LAK on r²SCAN geometries predicts that an O atom (bonded to 3 In; to 4 In without the defect; 2.78 Å from the defect) at interstitial H (charge -1; as a hydroxyl; nearest metals Ga at 2.3 Å, Ga at 2.5 Å, Zn at 2.8 Å, In at 2.9 Å and In at 3.0 Å) in amorphous InGaZnO4 (remark: such values missed their lab check; a learned potential made the glass; it may ionize in a larger cell; metals trap two of the electrons, and in HSE06 such forms are almost never as stable as charge +1; includes a lasting rearrangement of the glass) has a quadrupole coupling C_Q of ¹⁷O of 3.81 MHz.